First-principles data

Crystal & Symmetry & System & Method & Mean Fermi velocity v$_F$ [×10⁵ m/s] \\
\hline
LuRh & Pm$\bar{3}$m, no. 221 & r2SCAN-relaxed structure & HSE06 & 9.38 \\